Compound & Space group & Functional & Total magnetic moment per atom [Bohr magnetons per atom] \\
\hline
Cu1 Eu1 & Pm-3m, cubic & LDA & 3.52 \\
Co2 Fe3 Pt1 & P4/mmm, tetragonal & LDA (VWN) & 1.99 \\